DFT results

Crystal	Space group	Functional	ΔE_f [eV per atom]
Y3O3TeCl	P4mm	r²SCAN+rVV10	-3.23